Simulation summary

Task: estimate the LAK on r²SCAN geometries result for a Ga atom (bonded to 4 O at 1.82 to 1.87 Å) (the 3rd highest in coupling of 3 such) in InGaZnO4 in a low-density amorphous state at 5.24 g/cm³ (defect-free, quenched sample 4) (remark: such values missed their lab check; a learned potential made the glass).
Answer: C_Q (e²qQ/h) of ⁷¹Ga 12.7 MHz